molybdenum thermal ALD on the Mo(110) surface by alternating MoF5 and NH3 pulses, doses: 10 Pa for 2 s then 100 Pa for 10 s, with 5 s purges; a mean-field microkinetic model on optB88-vdW//rev-vdW-DF2 (worse than guessing on published processes) (remark: this model missed its lab check; no growth of Mo, with solid MoN favoured; that may be false, as this functional puts deposition too far uphill; a gap in growth may be false, as a full layer can jam in the model); net Mo growth per cycle (200 °C) 0.00 atoms/nm²; net Mo growth per cycle (300 °C) 0.00 atoms/nm²; net Mo growth per cycle (400 °C) 0.00 atoms/nm²